Simulation summary

When Tl3UI2F6 (space group No. 12) is calculated with r2SCAN+U shifted to the HSE06 gap, the refractive index at 589 nm (nearly perpendicular to the bc plane) is 1.90, the refractive index at 589 nm (along b) is 1.98 and the refractive index at 589 nm (at 6° from c) is 2.13. We ran r2SCAN+rVV10 shifted to the HSE06 gap on K2GeP2 (space group Ibam) and found that its refractive index at 589 nm (along a) is 2.43, its refractive index at 589 nm (along b) is 2.55 and its refractive index at 589 nm (along c) is 2.93. We ran r2SCAN shifted to the HSE06 gap on SrMgGe (space group No. 62) and found that its refractive index at 589 nm (along a) is 4.39, its refractive index at 589 nm (along b) is 4.53 and its refractive index at 589 nm (along c) is 4.65. We ran r2SCAN+rVV10 shifted to the HSE06 gap on Ra2PuS6 (space group P42/nmc) and found that its refractive index at 589 nm (across c) is 2.63 and its refractive index at 589 nm (along c) is 2.08. We ran r2SCAN+rVV10 shifted to the HSE06 gap on C14H10Br2HgN4S2 (space group No. 15) and found that its refractive index at 589 nm (along a) is 1.84, its refractive index at 589 nm (along b) is 1.99 and its refractive index at 589 nm (perpendicular to the ab plane) is 2.01. When CaBi4Si3O13 (space group No. 173) is calculated with r2SCAN shifted to the HSE06 gap, the refractive index at 589 nm (across c) is 2.11 and the refractive index at 589 nm (along c) is 2.07. When Li2AgLaBr6 (space group No. 146) is calculated with r2SCAN+rVV10 shifted to the HSE06 gap, the refractive index at 589 nm (across c) is 1.95 and the refractive index at 589 nm (along c) is 1.93. We ran r2SCAN+U shifted to the HSE06 gap on BiUTiO6 (space group P-31c) and found that its refractive index at 589 nm (across c) is 2.41 and its refractive index at 589 nm (along c) is 2.27. We ran r2SCAN+rVV10 shifted to the HSE06 gap on AgPbOBr (space group No. 129) and found that its refractive index at 589 nm (across c) is 2.24 and its refractive index at 589 nm (along c) is 2.00. We ran r2SCAN shifted to the HSE06 gap on YAgSe2 (space group No. 8) and found that its refractive index at 589 nm (nearly perpendicular to the bc plane) is 2.94, its refractive index at 589 nm (at 6° from c) is 3.10 and its refractive index at 589 nm (along b) is 3.13. When PbZnIn2O6 (space group No. 146) is calculated with r2SCAN shifted to the HSE06 gap, the refractive index at 589 nm (across c) is 2.33 and the refractive index at 589 nm (along c) is 2.29. We ran r2SCAN shifted to the HSE06 gap on BaMg2(AsO4)2 (space group No. 148) and found that its refractive index at 589 nm (across c) is 1.74 and its refractive index at 589 nm (along c) is 1.73. We ran r2SCAN+U shifted to the HSE06 gap on Ni3Mn3Te2O16 (space group No. 8) and found that its refractive index at 589 nm (at 24° from c) is 2.51, its refractive index at 589 nm (at 26° from a) is 2.77 and its refractive index at 589 nm (along b) is 2.92. We ran r2SCAN+rVV10 shifted to the HSE06 gap on NaAgPuCl5 (space group No. 15) and found that its refractive index at 589 nm (at 25° from a) is 1.71, its refractive index at 589 nm (along b) is 1.75 and its refractive index at 589 nm (at 39° from c) is 1.76. We ran r2SCAN shifted to the HSE06 gap on Bi4(Te2O10)(IO3)2Cl2 (space group Cc) and found that its refractive index at 589 nm (at 26° from c) is 2.13, its refractive index at 589 nm (at 12° from a) is 2.19 and its refractive index at 589 nm (along b) is 2.20. We ran r2SCAN shifted to the HSE06 gap on La6AmO12 (space group No. 148) and found that its refractive index at 589 nm (across c) is 2.31 and its refractive index at 589 nm (along c) is 2.18.